DFT results

- BaZn2Bi2(100) surface (I4/mmm), t_film = 7.5 Å: r2SCAN (remark: doubtful) density of states within about 0.2 eV of the Fermi level 0.312 states/eV per atom
- TaAg2 (P6/mmm): SOGGA volume 16.5 Å³/atom